First-principles data

HSE06 gives the neutral bromine vacancy (VBr) in cubic CrInCs₂Br₆ [Fm3̄m] (30-site supercell, all Δμ = 0 relative to the elemental phases) (remark: not the ground state) a ΔE_f of 1.27 eV. LDA gives a neutral H vacancy (site 2 of 2) in HfTeH2 [R3m] (64-atom cell, from the pure elements) (remark: doubtful: it includes the strain energy of another functional's geometry) a ΔE_f of 0.48 eV.